hexagonal BeTi3Zr3Ge2 (space group P-62m), partner: sapphire(0001) / r2SCAN / r2SCAN work of adhesion Wad to α-Al₂O₃(0001) 1.67 J/m²